DFT results

Compound  Symmetry  Theory  Inverse range of the screening [Å⁻¹]
MoTeSe  P-3m1, #164  a fit to the RPA's screening (on r2SCAN's bands)  1.32
chalcopyrite CuGaSe2  -  a fit to the RPA's screening (on r2SCAN's bands)  1.22
Hg8ZnTe9  C2  a fit to the RPA's screening (on r2SCAN's bands)  1.18
GeSi2C3  Cmc2_1, #36  a fit to the RPA's screening (on r2SCAN's bands)  1.43